First-principles data

| compound | space group | case | method | remark | top optical phonon [cm-1] |
|---|---|---|---|---|---|
| Cs2TlIrCl6 | Fm-3m | - | MACE-MPA-0 (machine-learned potential) | without LO-TO splitting | 307 |
| double perovskite NaLa2TaO6 | - | -2.4% biaxial strain in the (010) plane | DFT (r2SCAN) | without LO-TO splitting | 747 |